First-principles data

We ran r2SCAN on Nb2CrSi2 (space group P4/mbm, tetragonal) and found that its ΔH_f is -0.55 eV atom⁻¹. When K3Ac2NpSe6 (space group C2/m) is calculated with r2SCAN+rVV10, the effective mass of electrons is 0.69 m_0. We ran r2SCAN on PdAu2Ga4 (space group C2/m, monoclinic) and found that its average Bader volume per Pd atom is 18.9 Å³, its average Bader volume per Au atom is 21.9 Å³ and its average Bader volume per Ga atom is 15.3 Å³. When Y11Co4In9 (space group Cmmm, orthorhombic) is calculated with r2SCAN, the magnetic moment at the Co site is 1.57 μB.